First-principles data

We ran PET-OMAD-S (machine-learned potential) on LiIrAl2 (space group No. 225) and found that its K_0 is 131 GPa. We ran PBEsol on Cu3Au-type LiAu3 and found that its K_0 is 130 GPa. When fluorite-type PtGa2 (space group Fm-3m) is calculated with PBEsol, the K_0 is 129 GPa. When L12 NbIr3 is calculated with PET-OMAD-S (machine-learned potential), the K_0 is 304 GPa. When PbTiO3 (tetragonal perovskite, P4mm) is measured, the bulk modulus is 82.4 GPa (298 K, Birch-Murnaghan fit with K0' fixed at 4, high-pressure X-ray diffraction). When tetragonal lead titanate (space group No. 99) (at a pressure of 20 GPa) is calculated with PET-OMAD-S (machine-learned potential), the K_0 is 254 GPa. Experiment gives Tc (P63/mmc) a bulk modulus of 281 GPa. When Tc (space group Fm-3m) is calculated with r2SCAN, the K_0 is 318 GPa. We ran SevenNet-0 (machine-learned potential) on potarite (PdHg) (space group No. 123) and found that its K_0 is 110 GPa. When VTaB2 (space group No. 187) is calculated with MACE-MPA-0 (machine-learned potential), the K_0 is 167 GPa. When In4Sb3As (space group P-43m) is calculated with PBEsol, the K_0 is 45 GPa. When ScTiN2 (space group No. 123) is calculated with PBEsol, the K_0 is 253 GPa. When BaPt2 (space group Fd-3m) is calculated with PET-OMAD-S (machine-learned potential), the K_0 is 114 GPa. We ran PET-OMAD-S (machine-learned potential) on TiWTaAl (space group F-43m) and found that its K_0 is 167 GPa. When Ca2PdO3 (space group No. 71) is calculated with PBEsol, the K_0 is 124 GPa. We ran PBEsol on Ga2AlBN4 (space group No. 111) (+0.75% (001) biaxial strain) and found that its K_0 is 220 GPa. As measured, CaF2 (fluorite, Fm-3m) at ambient pressure has a bulk modulus of 86.4 GPa (isotropic polycrystalline average). When calcium fluoride (CaF2) (space group No. 225) (at a pressure of 4 GPa) is calculated with PBEsol, the K_0 is 105 GPa. As measured, Na2S (Fm-3m) has a bulk modulus of 49.4 GPa (antifluorite, isothermal, literature value used as model input). When antifluorite sodium sulfide is calculated with PBEsol, the K_0 is 30 GPa. In the lab, Li (phase not stated) shows a bulk modulus of 12 GPa (single crystal, 195 K, single-crystal elastic constants). When face-centered cubic lithium is calculated with PBEsol, the K_0 is 14 GPa. We ran PET-OMAD-S (machine-learned potential) on BaSr3O4 (space group No. 221) and found that its K_0 is 85 GPa. Experiment gives unstrained AlP (F-43m) a bulk modulus of 95 GPa. We ran PBEsol on zinc-blende aluminum phosphide (+1% axial strain in the [111] direction) and found that its K_0 is 85 GPa. When TaTiAl6 (space group No. 65) is calculated with PET-OMAD-S (machine-learned potential), the K_0 is 113 GPa. We ran r2SCAN on InCu2Sb (space group No. 187) and found that its K_0 is 88 GPa. We ran PBEsol on CuAgBr2 (space group No. 123) and found that its K_0 is 58 GPa. When half-Heusler TiPdGe is calculated with LDA, the K_0 is 162 GPa. When Y4Bi3As (space group No. 221) is calculated with PET-OMAD-S (machine-learned potential), the K_0 is 63 GPa.